Calculated properties

With DFT (r2SCAN), we obtain for Nd2Ir (Pnma) a V/N of 26.6 Å^3/atom. Calculations on the nickel zinc tin antimonide NiZn15Sn16Sb32 (P-4, no. 81) (no spin) with HSEsol yield a V/N of 30.6 Å^3/atom. With r2SCANh, we obtain for Sn16Cd8Be8SbP31 (P1, no. 1) a V/N of 22.6 Å^3/atom. With DFT (r2SCAN), we obtain for the samarium hafnium fluoride SmHfF7 (P2_1, no. 4) a V/N of 16.1 Å^3/atom.